DFT results

r²SCAN-D4/SMD//B3LYP-D4 run on splitting of the silicon–hydrogen bond of SiH(GeH3)2–H (a cluster mimicking SiGe) by the OH⁻ anion in water, 3 further explicit waters, etchant at 1 mol/L, associative path (remark: this method missed its lab check; in ωB97M-V/SMD it lies below a neighboring minimum, so is no barrier from that side) finished: relative Gibbs energy of the third transition state (hydrogen transfer, 25 °C, separated reactants = 0) = 43.9 kJ/mol
RPBE//r²SCAN+rVV10 run on bromine-exchanged hydroxylated α-Al2O3(0001) (15.3 bridging OH nm⁻², 10.2 nm⁻² of them replaced by Br), reaction OH(surface) + HBr(g) → Br(surface) + H2O(g), 1.37 nm² cell (remark: not checked against measurements; a rebuilt layer, which a real surface needn't reach) finished: avg. reaction energy, zero to current coverage = 0.23 eV, coverage-averaged reaction energy, 5.1 nm⁻² → this coverage = 0.31 eV
ωB97M-V/SMD//B3LYP-D4 with 12 explicit outer waters and a learned potential's vibrations run on aqueous conversion of [Fe(NO3)(H2O)5]²⁺ (pentagonal bipyramidal, sextet, ligand bound by 2 O) to [Fe(NO3)(H2O)5]²⁺ (octahedral, sextet, ligand bound by 1 O), ligand, in any protonation state: nitrate (remark: not checked against measurements; unsure by about 10 kJ/mol) finished: standard Gibbs free energy change at 25 °C = 12.0 kJ/mol
PBE0-D3(BJ)//ωB97X-D3(BJ) run on reaction Si2H5(NiPr2)(g) + e⁻ → SiH2(NiPr2)(g) + SiH3⁺(g) + 2e⁻, parent molecule: (diisopropylamino)disilane (remark: not checked against measurements) finished: thermodynamic threshold (T = 0 K) = 11.25 eV
rev-vdW-DF2//r²SCAN+rVV10 run on OH-terminated amorphous TiO2 (4.1 OH nm⁻²), reaction O-H* + TiCl4 → O-TiCl3* + HCl at a full inhibitor layer of aniline (bound by aniline + OH* → C6H6N* + H2O; 2.7 per nm²), less one molecule per cell,, 1.46 nm² cell (remark: not checked against measurements; one patch of a glass that a learned potential made) finished: TS energy relative to separated reactants = -0.79 eV, barrier height measured from the adsorbed state = 0.84 eV, inhibitor-induced shift in transition-state energy (inhibited minus uninhibited surface, each at its best site) = 0.01 eV, ΔE, separated reactants → adsorbed products = -1.03 eV, reaction energy from the separated reactants to the separated products = -0.70 eV
transition-state theory on optB88-vdW//r²SCAN+rVV10 run on bare Cu(111), reaction Ru(dmbd)(CO)3 → Ru(dmbd)(CO)2* + CO* (Ru(dmbd)(CO)3 = tricarbonyl(2,3-dimethylbutadiene)ruthenium) at a full inhibitor layer of acetylacetone (enol) (bound by Hacac → C5H7O2* + ½ H2; 2.7 per nm²), 1.48 nm² cell, gas at 10 Pa (remark: not checked against measurements; the inhibitors move aside, over an unknown barrier; with estimated vibrations) finished: activation energy for reaction out of the adsorbed state from the Arrhenius equation at 250 °C = 1.42 eV, log10 of the first-order rate constant for reaction of the adsorbed species, in s⁻¹, at 250 °C = -2.6, log10 of the backward rate constant (s⁻¹) at 250 °C = 11.9, base-10 logarithm of the per-site forward rate in s⁻¹ at 250 °C, assuming no reverse reaction = -11.5
CCSD(T)//ωB97X-D3(BJ) run on exchange reaction Ta(CH3)3Cl2(g) + Al(CH3)3(g) → Ta(CH3)4Cl(g) + Al(CH3)2Cl(g) (remark: not checked against measurements) finished: Δ_rH(298 K) = 23.2 kJ/mol
harmonic transition-state theory on rev-vdW-DF2 run on reaction Al(iPr-amd)Cl* → Al(iPr-amd)* + Cl* on Al-terminated θ-CuAl2(001), iPr-amd: N,N'-diisopropylacetamidinate (remark: this method missed its lab check on barriers) finished: decadic logarithm of the forward rate coefficient in s⁻¹ at 200 °C = 9.6, decadic logarithm of the forward rate coefficient in s⁻¹ at 300 °C = 10.4, decadic logarithm of the forward rate coefficient in s⁻¹ at 400 °C = 10.9, log₁₀(k_−1/s⁻¹), reverse step, per site with θ = 1 for each reacting adsorbate, T = 300 °C = 13.1
r²SCAN+rVV10 run on zinc blende AlN with Ca on 8.33% of the cation sites and Ta on 4.17% of the cation sites, stress-free, one quasi-random Al42Ca4Ta2N48 cell finished: average volume per cation = 22.12 Å^3
r²SCAN with semicore states run on amorphous In-Ga oxide (In:Ga = 3:1), O atom (bonded to 4 In at 2.15 to 2.24 Å), defect-free, quenched sample 4 (remark: such values missed their lab check; a learned potential made the glass) finished: ¹⁷O NMR quadrupolar coupling parameter C_Q = 1.86 MHz
HSE06 on r²SCAN geometries run on non-crystalline In–Ga–Zn oxide with [In]:[Ga]:[Zn] = 4:1:1, O atom (bonded to 3 In at 2.00 to 2.19 Å), defect-free, quenched sample 3 (remark: such values missed their lab check; a learned potential made the glass) finished: ¹⁷O NMR quadrupolar coupling parameter C_Q = 4.98 MHz
DFT-r2SCAN run on RuAl (Pm-3m), Mo on Ru's site at the antiphase boundary on (112), with a shift of 1/2[11-1], after sliding sideways from the ideal structure (remark: not checked against measurements) finished: ΔE_seg (site adjacent to the fault plane, nearest position, negative = segregation favored) = -1.047 eV
PBEsol ΔSCF on r²SCAN+rVV10 geometries run on hydroxylated m-ZrO2(-111) slab with 4.5 bridge-bonded OH per nm² of surface, Hf atom (in Cl2HHfO; bonded to O and 2 Cl, and to 3 O of the surface) of the adsorbed product of the step O-HfCl3* + H2O → O-HfCl2(OH)* + HCl (earlier: HfCl4 binds at O-H and loses Cl as HCl), coverage 0.75 per nm² (remark: its lab check passed, but had no case like this; its calibration, in a metal, may not carry over; the product may have lower forms; less sure for a transition metal in a compound) finished: hafnium 4f7/2 ionisation energy referred to the adsorbate-free surface's vacuum level after calibration against a single measured line = 20.67 eV
DFT-HSE06 run on Si, Al_Si-In_Si associate, charge -1, spin 1/2, about C3v symmetry, nucleus: Si with 3 Si at 2.34 to 2.35 Å and 1 Al at 2.39 Å, 2.39 Å from the atom with the most spin, mean of 3 alike finished: spin density integrated over the atom's Voronoi cell = 0.025 electrons, local s-channel spin population (PAW-sphere projection) = 0.001 electrons, p-orbital spin population in the atom's PAW sphere = 0.006 electrons, d-projected spin magnetization within the atom's PAW sphere = 0.003 electrons
ωB97M-V//ωB97X-D3(BJ) run on gas-phase dissociation SnH2(OH2)⁺ (in loosely held pieces) → SnH2⁺ (as loosely held pieces) + H2O (remark: not checked against measurements) finished: dissociation energy (T = 0 K) = 1.10 eV
ωB97M-V/C-PCM//B3LYP-D4 run on zinc–oxygen bond breaking in Zn(OH)(H2O)2–OGa(OH)2(H2O) on reaction with HCl in water (cluster model of an oxide of indium, gallium, zinc or tin, for example IGZO or ITO), 3 further explicit waters, etchant at 1 mol/L, its parts already together, a path on which the metal first binds the new group (remark: this method missed its lab check; the metal has fewer neighbors than in many solids, so may react far more easily than its film; the metal may hold too few waters; ωB97M-V's barriers on metals are below measured ones; forms with a further bridge, which can be much lower, were left out) finished: Gibbs energy of activation at 25 °C taken as the largest increase from the reactants or any preceding minimum = 21.0 kJ/mol, log10 of the Eyring rate constant per bond (s⁻¹) at 25 °C and 1 M preassociated etchant = 9.1
HSE06+rVV10 on r²SCAN+rVV10 geometries run on free-standing defect-free graphene with one Ti adatom, at 4% biaxial tensile strain (remark: the same calculation in r2SCAN+rVV10 missed its lab check) finished: E_ads at the most favorable site, referenced to the isolated atom, positive for binding = 1.86 eV, transition-state energy for penetration relative to the free atom = 4.12 eV
HSE06 on r²SCAN geometries run on amorphous InGaZnO4 (cooled at 270 K/ps), O atom (neighbours Zn at 2.00 Å (which has 5 O), Zn at 2.03 Å (4 O), In at 2.07 Å (4 O), In at 2.30 Å (4 O); 3.05 Å from the defect) at an O vacancy holding one H (charge 0; as H on metal; the missing O was bonded to 2 In and 1 Ga; nearest metals Ga at 1.7 Å, In at 2.3 Å, In at 3.3 Å, Ga at 3.5 Å and Zn at 3.7 Å) (remark: not checked against measurements; a learned potential made the glass; this form is never the stable one in HSE06) finished: ¹⁷O Fermi contact term = -60.5 MHz, smallest-magnitude principal value of the ¹⁷O hyperfine tensor = -47.1 MHz, intermediate-magnitude principal value of the ¹⁷O hyperfine tensor = -47.2 MHz, principal value of A(¹⁷O) with the largest magnitude = -87.2 MHz
RPBE ΔSCF on r²SCAN+rVV10 geometries run on Ru(0001) surface with a monolayer of hydrogen adsorbed at fcc hollow sites, Br atom (bonded to 3 Ru of the surface) of adsorbed atomic Br, coverage 0.99 per nm² (remark: a bond of the surface opens) finished: binding energy E_b of the bromine 3d5/2 level with respect to the Fermi energy after calibration to one experimental line = 69.05 eV
r²SCAN-D4//ωB97X-D3(BJ) run on gas-phase dissociative ionization e⁻ + AlH(SiMe3) → Al(SiMe3)⁺ + H + 2 e⁻ (remark: not checked against measurements) finished: thermodynamic threshold (T = 0 K) = 8.91 eV
CCSD(T)//PBE0-D3(BJ) run on gas-phase reaction ReO3Me + HF → ReO3F + CH4 (remark: not checked against measurements; the barrier from the reactants' complex may be much higher) finished: ΔH^‡ at 298 K for one step, referenced to isolated reactants = 138.7 kJ/mol
B2GP-PLYP-D3(BJ)//ωB97X-D3(BJ) run on gaseous GaCl3(py), name: trichloro(pyridine)gallium (remark: not checked against measurements) finished: vertical IP = 10.69 eV, AIE = 9.71 eV, vertical first electron affinity = 0.73 eV, EA_ad = 1.24 eV, anion vertical electron detachment energy (VEDE) = 1.54 eV
HSE06 (relaxed in HSE06) run on peroxide-type STH defect (q = +2) in a-InGaZnO (In/Ga/Zn = 3/2/1), on atoms within a few Å of an O site at the top of the valence band, originally bonded to Zn at 1.90 Å, In at 2.08 Å, In at 2.10 Å (remark: a learned potential made the glass; not checked against measurements, and a related check on crystals missed; one site in one model) finished: correlation energy U including structural relaxation = -0.54 eV
HSE06 on r²SCAN geometries run on SiGe (F-43m) with N replacing 3.7% of the Si atoms (8.7×10²⁰ cm⁻³), ordered alloy, periodic array of neutral dopants, at the undoped r2SCAN lattice, no spin-orbit coupling (remark: not checked against measurements) finished: calculated host bandgap before doping = 1.100 eV, calculated shift in bandgap energy from the undoped to the doped crystal (host-like band edges) = 0.034 eV
transition-state theory on r²SCAN+rVV10 run on hydrogen-passivated Si0.5Ge0.5(100)-(2×1) surface with a single H on every dimer atom, reaction Ge-H* + SiH4 → Ge-SiH3* + H2, 1.22 nm² cell, gas at 10 Pa (remark: this method missed its lab check on sticking probabilities; one random arrangement of the alloy) finished: log10 of the net rate per site in s⁻¹ at 150 °C, for this reaction in the absence of competing ones = -20.2, log10 of the net rate per site in s⁻¹ at 250 °C, for this reaction in the absence of competing ones = -15.9, log10 of the net rate per site in s⁻¹ at 350 °C, for this reaction in the absence of competing ones = -12.9, log10 of the net rate per site in s⁻¹ at 450 °C, for this reaction in the absence of competing ones = -10.7
r²SCAN on r²SCAN+rVV10 geometries run on bare Rh(111), surface Rh atom (bonded to 9 Rh, and to Si of the adsorbate; 0.1 Å above the adsorbate-free surface's top heavy atom; one of 3 alike) beside reacted SiI4 (split into ISi (on Rh) and 3 × I (on Rh)), coverage 1.01 per nm² (remark: other products may be lower) finished: net Bader charge of the rhodium atom in the ground state = -0.33 e, final-state partial charge on Rh from Bader analysis, including the charge of the core hole = -0.37 e
optB86b-vdW run on WS2 (4 layers, stacking order AbA CaC BcB CbC), sites lettered from the bottom, anions in capitals (remark: not checked against measurements) finished: interlayer distance between the facing atomic planes of layers 1 and 2 from the bottom = 3.066 Å, interlayer distance between the facing atomic planes of layers 2 and 3 from the bottom = 3.064 Å, interlayer distance between the facing atomic planes of layers 3 and 4 from the bottom = 3.074 Å
ωB97M-V//ωB97X-D3(BJ) run on gaseous Hf(NEt2)3, name: tris(diethylamido)hafnium (remark: not checked against measurements) finished: vertical IP = 5.16 eV, adiabatic ionisation energy to the rearranged cation = 4.57 eV
LDA on r²SCAN+rVV10 geometries run on slab model of the tetragonal ZrO2 (101) surface (P42/nmc, free-standing, 6 cation layers), indexed on a 3.6 × 3.6 × 5.2 Å cell, bare, doped with 2 Gd for Zr and 1 O vacancy per 45 Å² cell, dopants in the second cation layer (remark: the same calculation in r2SCAN+rVV10 missed its lab check; the doped film is only metastable with the dopants in the middle) finished: segregation energy relative to the film center (negative if favorable) = -0.397 eV per Gd
RPBE//rev-vdW-DF2 run on IrF dissociation step (IrF(a) → Ir(a) + F(a)) on Ir(111) with an existing iodine adlayer of 2.9 atoms/nm², 1.03 nm² cell finished: barrier height from the adsorbed reactant to the transition state = 1.36 eV, E_a,rev (from separately adsorbed products) = 0.50 eV, ΔE_TS relative to the clean surface (gas-phase reference for both) = -0.01 eV
DFT-r2SCAN run on ZrSi (Cmcm), Zr–Si vacancy pair (remark: this method missed its lab check on diffusion in compounds; a lower path may exist) finished: activation energy for migration along [010] = 2.88 eV, E_f + E_m for diffusion along [010], stoichiometric crystal at 300 °C = 6.78 eV
r²SCAN with HSE06 band edges run on Si2CN4 (Aea2), interstitial Mg (remark: a lower state may be missing; the carriers may be the host's own; the host's gap may be too narrow) finished: transition level ε(2+/+) measured from the VBM = 3.03 eV, transition level ε(2+/+) measured down from the CBM = 2.74 eV